{"formula": "L12 Cu3Ag", "sg": "Pm-3m", "case": "Ag 3d core level, reference: silver, in space group 225", "xc": "r²SCAN", "Fermi-level-referenced binding energy (BE) [eV]": 368.58, "binding energy shift ΔEB [eV]": 0.28, "initial-state term of the binding energy shift ΔEB [eV]": 0.48, "BE shift due to core-hole screening [eV]": -0.20}
{"formula": "Cu2GeS3", "sg": "Imm2", "case": "Ge 3d core level, reference: germanium, in space group 227", "xc": "r²SCAN", "Fermi-level-referenced binding energy (BE) [eV]": 30.59, "binding energy shift ΔEB [eV]": 1.23, "initial-state term of the binding energy shift ΔEB [eV]": 1.50, "BE shift due to core-hole screening [eV]": -0.27}
{"formula": "TiNbN₂", "sg": "P4/mmm", "case": "N 1s photoelectron line, reference: TiN, in space group 225", "xc": "r²SCAN", "Fermi-level-referenced binding energy (BE) [eV]": 397.55, "binding energy shift ΔEB [eV]": 0.38, "initial-state term of the binding energy shift ΔEB [eV]": 0.46, "BE shift due to core-hole screening [eV]": -0.08}
{"formula": "IrIn3", "sg": "P42/mnm", "case": "In 3d core level, reference: indium, in space group 139", "xc": "r²SCAN", "Fermi-level-referenced binding energy (BE) [eV]": 444.36, "binding energy shift ΔEB [eV]": 0.46, "initial-state term of the binding energy shift ΔEB [eV]": 0.33, "BE shift due to core-hole screening [eV]": 0.13}